Calculated properties

- chromium silicon tritelluride in No. 148, atomically thin sheet, 2 ML: rev-vdW-DF2 maximum local spin moment 3.024 μ_B
- HfNbMn2 in Fm-3m, (110) surface, 8.7 Å film: r²SCAN (remark: doubtful) work function Φ 4.44 eV
- (110)-oriented AuNb₂V surface in No. 123, 6.8 Å thin film: r²SCAN E_surf 1.96 J/m2
- ordered HfS₁.₅Te₀.₅ in No. 12, atomically thin sheet, 2 ML: rev-vdW-DF2 ionization energy 5.15 eV
- (001)-oriented F₆MoSr surface in No. 225, 13.0 Å thin film: r²SCAN spin polarization around the Fermi energy 100 %, maximum local spin moment 1.370 μ_B
- Ag3Al5 in P2/m, neutral Al-on-Ag antisite (next to 5 Ag and 7 Al), 32-atom cell: LDA density of states within about 0.4 eV of the Fermi energy 0.306 states/eV per atom
- (010)-oriented F₇SrTa surface in No. 11, 3.6 Å thin film: r²SCAN E_vac − E_CBM 2.57 eV
- Ti2Pt3Zn2 in R-3m: r2SCAN+SOC density of states within about 0.2 eV of the Fermi energy 0.508 states/eV per atom
- HfNbNiSi₂ in No. 12: HSE06 density of states within about 0.4 eV of the Fermi energy 0.363 states/eV per atom
- AlPd₄Sc₅ in No. 123: PET-OMat-S (machine-learned potential) volume per atom 18.5 Å^3/atom
- Bi₂La₇N₂Sb in No. 139, As_Bi defect, substituted fraction x = 1/4: optB88-vdW (remark: doubtful: it includes the strain energy of another functional's geometry) substitution energy -0.26 eV
- Ag₆Ca₃Si₂Sn₄ in No. 12: HSE06 density of states within about 0.4 eV of the Fermi energy 0.286 states/eV per atom, ΔE_mix vs. I4/mmm CaAg₂Si₂ and I4/mmm CaAg₂Sn₂ 19.33 meV atom⁻¹
- (100)-oriented C₃Si₂W surface in No. 44, 7.6 Å thin film: HSE06 work function Φ 4.71 eV
- antiperovskite Ca₃OSn: HSE06 density 3.749 g cm⁻³, avg. NN distance rNN 2.617 Å, a 4.833 Å, average bond length from Sn to its 12 closest atoms 3.418 Å; vs measured: a = 4.834 Å (antiperovskite)
- Pd₁₀TaV in No. 12: r²SCAN density 11.96 g cm⁻³, avg. NN distance rNN 2.720 Å, a 7.871 Å, unit cell dimension b 7.871 Å, lattice parameter c 6.134 Å, lattice angle β of the conventional cell 108.7 °
- TaNb15 in Cmmm, neutral Ta-on-Nb antisite (site 2 of 7), 32-atom cell: r²SCAN average outward displacement of the defect's nearest neighbors 0.007 Å, displacement d_max of the most displaced host atom 0.023 Å
- AuCoIr₂La₆ in No. 146, Li_Au defect, substituted fraction x = 1/4: optB88-vdW (remark: doubtful: it includes the strain energy of another functional's geometry) substitution energy 1.79 eV
- (010)-oriented AsBiS₃ surface in No. 62, 5.7 Å thin film: HISS ionization energy 6.33 eV
- BaCaIrZn₆ in No. 156: PET-OMat-S (machine-learned potential) volume per atom 20.6 Å^3/atom
- (112̄0)-oriented ordered ScTe₀.₅Se₀.₅ surface in No. 187, 9.7 Å thin film: HISS work function Φ 3.19 eV
- GeSSe in P21/c: LDA (remark: doubtful) harmonic mean of the directional hole effective masses 1.893 mₑ
- MgNi2Al in Fm-3m: mBEEF (remark: doubtful: it includes the strain energy of another functional's geometry) E_f -0.49 eV atom⁻¹
- NbPtS2Te2 in P1: r2SCAN+D3(BJ) density of states within about 0.4 eV of the Fermi energy 0.521 states/eV per atom
- ordered In₀.₆₂₅Ga₀.₃₇₅Te in No. 139, neutral In_Te defect (next to 1 Ga and 5 In), 32-atom supercell, referenced to the pure elements: PET-OMat-S (machine-learned potential) formation energy E_f 0.86 eV
- Cu2Ge3O8 in C2/m, (110) surface, 9.7 Å film: r2SCAN+D3(BJ)-ATM (remark: not the ground state) E_vac − E_CBM 5.86 eV
- Hf₃LaY₃ in No. 38: r2SCAN+SOC (remark: doubtful: it includes the strain energy of another functional's geometry) ΔE_mix vs. I4/mmm Y₄Hf₃ and I4/mmm La₄Hf₃ 5.728 meV atom⁻¹
- TiAu2Zn2 in Cmcm: r2SCAN+SOC density of states within about 0.2 eV of the Fermi energy 0.394 states/eV per atom
- (100)-oriented cesium tetrafluoroantimonate surface in No. 5, 7.5 Å thin film: LDA ionization energy 6.90 eV
- In₄PdPt₃ in No. 229: r²SCAN E_f -0.50 eV atom⁻¹
- AgHgLa₄MgSn in No. 47: HISS density of states within about 0.4 eV of the Fermi energy 0.729 states/eV per atom, max. Γ phonon freq. (computed cell) 199.1 cm-1
- ordered Sn₀.₃₁₂₅Ge₀.₃₁₂₅Si₀.₃₇₅ in No. 1, In_Sn defect (site 1 of 5), substituted fraction x = 1/10: r2SCAN-L calculated electronic gap between occupied and empty levels 0.000 eV
- ordered CdS₀.₆Se₀.₂Te₀.₂ in No. 44: HSE06 volume per atom 28.0 Å^3/atom